Computed values

interstitial H near the interface of SiO2 on Si(001) under 1.5% biaxial tension, distance to interface 1 = 5.5 Å, in a-SiO₂, CN(O) = 1 at q = +1, CN(Si) = 1 at q = -1 by HSE (remark: one site in one model; this method missed its lab check) -> energy of the +1/-1 charge transition level above the valence-band maximum of silicon 0.80 eV, E_CBM(Si) − ε(+1/-1) 0.08 eV, thermodynamic transition level ε(+1/-1) relative to the valence band maximum of amorphous SiO₂ 4.67 eV, Ec − E(+1/-1), amorphous SiO₂ 2.80 eV